Formula & Symmetry & System & Functional & Electron-phonon coupling λ & lab value \\
\hline
Pb₃Bi & Pm-3m, cubic & mu star: 0.09 & linear response in PBEsol & 1.52 & Pb0.75Bi0.25 (alloy, amorphous): electron–phonon coupling constant 2.7 (film, tunnelling, superconducting tunneling) \\